DFT results

LaRhGa (space group P-62m) by PET-MAD-S 1.6 (machine-learned potential) -> G_Hill 22.52 GPa, Young's modulus (Voigt–Reuss–Hill average) 60.38 GPa, C11 76.33 GPa, C12 41.00 GPa, C13 70.18 GPa, C33 122.8 GPa
Na2Cu2ZrS4 (space group C2/m), (001) surface, 6.5 Å film by mBEEF -> calculated electronic band gap 0.43 eV
MgHgSe2 (space group Pmn21), neutral O interstitial, 32-atom cell by r2SCAN -> calculated largest spacing between adjacent energy levels near the Fermi level 0.902 eV, calculated E_gap (HOMO-LUMO) 0.902 eV
(0 1 0)-oriented Pb2FeBiO6 surface (space group C2/m), 11.3 Å thin film by r2SCAN (remark: not the ground state) -> ionization energy 5.79 eV
ordered Sn0.75Ge0.25Te0.125Se0.875 (space group I4/mmm) by r2SCAN -> ΔHf -0.30 eV atom⁻¹
(11-20)-oriented Rh3Zn2Sb surface (space group P-3m1), 8.7 Å thin film by HSE06 -> work function φ 4.79 eV
RuNiCu2Al4 (space group Amm2), neutral Ru vacancy, 32-atom cell by PBEsol -> density of electronic states g(E) within roughly 0.4 eV on either side of the Fermi level 0.304 states/eV per atom
lithium niobate-type magnesium titanium trioxide, Zn_Mg, substituted fraction x = 1/8 by r2SCAN -> calculated largest spacing between adjacent energy levels near the Fermi level 3.709 eV, calculated E_gap (HOMO-LUMO) 3.709 eV; vs expt.: undoped MgTiO3 (geikielite, R-3): band gap 3.7 eV
(11-20)-oriented corundum-type gallium sesquioxide surface, 7.5 Å thin film by r2SCAN -> ionization energy 7.39 eV
ordered Ba0.5Sr0.5MgSi (space group P4mm), Sr_Mg^{0}, 24-atom supercell, referenced to the pure elements by r2SCAN -> formation energy 1.05 eV
CsPdBr3 (space group C2/m) by rev-vdW-DF2 -> hole conductivity effective mass (directional harmonic mean) 2.340 m0
(1 1 0)-oriented half-Heusler ZrIrAs surface, 4.3 Å thin film by PBEsol -> calculated electronic band gap 0.00 eV
MoSi2-type Au2Al (space group I4/mmm), Sn_Al, substituted fraction x = 1/16 by PET-OMat-S (machine-learned potential) -> energy of substitution 1.18 eV
BaSrNi2Zn2Ge4 (space group C222) by PBEsol+DMFT -> maximum dynamically screened moment of a d shell in the paramagnetic state 0.084 μ_B, largest instantaneous d-shell magnetic moment 0.969 μ_B, quasiparticle mass enhancement 1.207
Rh3Ni (space group I4/mmm), Va_Rh^{0} (site 1 of 2), 32 atoms/cell by PBEsol -> density of electronic states g(E) within roughly 0.4 eV on either side of the Fermi level 1.539 states/eV per atom, spin polarisation near the Fermi level -6.05 %, largest on-site spin moment 0.705 μ_B
CaHfIr (space group P4/nmm) by PET-OMat-S (machine-learned potential) (remark: without LO-TO splitting) -> highest-frequency Γ mode without LO–TO splitting 180 cm⁻¹
Cu12AlGe3 (space group Im-3m) by PBEsol -> density of electronic states g(E) within roughly 0.4 eV on either side of the Fermi level 0.309 states/eV per atom, mixing energy relative to Cu3Ge and Cu3Al in the Pm-3m structure 3.371 meV atom⁻¹
triclinic bismuth orthotantalate, Cr_Bi (site 1 of 2), substituted fraction x = 1/4 by PBE0 (remark: doubtful: differences from other cells or methods may come from unequal k-meshes, smearings or other settings) -> largest on-site spin moment 2.623 μ_B
Ir5Rh3 (space group Cmmm), Va_Ir^{0} (site 3 of 3), supercell size: 32 atoms, chemical potential limit: Ir-rich by PBEsol -> formation energy 1.90 eV
CuBiO2 (space group C2/m) by PBEsol -> ΔHf -0.86 eV atom⁻¹
Mn2ZnC (space group P63/mmc), N_C, N doping level: 25% by r2SCAN -> density of electronic states g(E) within roughly 0.4 eV on either side of the Fermi level 0.405 states/eV per atom, spin polarisation near the Fermi level -28.67 %, total magnetic moment per cell 18.34 μ_B, largest on-site spin moment 2.550 μ_B
RuIr3 (space group I4/mmm), Pt_Ir (site 2 of 2), substituted fraction x = 1/24 by HSE03 -> density of electronic states g(E) within roughly 0.4 eV on either side of the Fermi level 0.724 states/eV per atom
CoPd3Se6 (space group R-3) by r2SCAN -> bulk modulus B 67 GPa
Mo2Ir5Pt (space group Amm2), W substituting for Mo (site 2 of 2), 1 in 8 by HSE06 -> density of electronic states g(E) within roughly 0.4 eV on either side of the Fermi level 0.545 states/eV per atom